* diamond cubic Si (Fd-3m), Bi on Si's site next to Pt on Si's site, charge 0, spin 1/2, about Cs symmetry, nucleus: Bi with 3 Si at 2.62 to 2.63 Å and 1 Pt at 2.65 Å, part of the defect, 2.65 Å from the atom with the most spin: r²SCAN on HSE06 geometries (remark: the ground state is unsure; the isotropic part lacks core polarization) isotropic hyperfine constant a_iso of bismuth-209 3747 MHz, anisotropic ²⁰⁹Bi hyperfine constant b (A∥ = a + 2b) 142 MHz